First-principles data

formula; system; theory; remark; result
a 4-atom Au cluster on Ru(0001); lowest form found, unreacted with the surface; GGA-PBEsol; "the same calculation in r2SCAN+rVV10 missed its lab check; a larger cell may hold a lower, longer shape"; "binding energy per atom relative to isolated adatoms (positive = bound) 0.14 eV; detachment energy of one atom to an isolated adatom 0.17 eV; energy per atom relative to the bulk metal -0.08 eV; per-atom atomization energy of the supported cluster, to free atoms and the bare surface 3.81 eV; energy to split into supported clusters of 2 and 2 atoms 0.29 eV"
gaseous GaMe3(PH3); name: trimethyl(phosphine)gallium; ωB97X-D3(BJ); -; "stockholder (Hirshfeld) charge on Ga 0.37 e; Hirshfeld group charge of each methyl ligand -0.20 e; net charge on coordinated phosphine from Hirshfeld population analysis 0.24 e"
gas-phase reaction WCl5 + H2O → WCl4(OH) + HCl; -; transition-state theory on ωB97M-V//PBE0-D3(BJ); "not checked against measurements; spin-orbit coupling is treated only roughly; the barrier from the reactants' complex may be much higher"; "log10 of the effective first-order rate constant in s⁻¹ for 100 Pa of coreactant at 200 °C 1.3; log10 of the effective first-order rate constant in s⁻¹ for 100 Pa of coreactant at 300 °C 1.6; log10 of the effective first-order rate constant in s⁻¹ for 100 Pa of coreactant at 400 °C 1.8"
Zn/Zr co-substituted wurtzite AlN with cation-site fractions of 8.33% Zn and 8.33% Zr; (0001) film at +2% biaxial strain, one quasi-random Al40Zn4Zr4N48 cell; r²SCAN; not checked against measurements; open-circuit longitudinal sound velocity along the c axis 9.22 km s⁻¹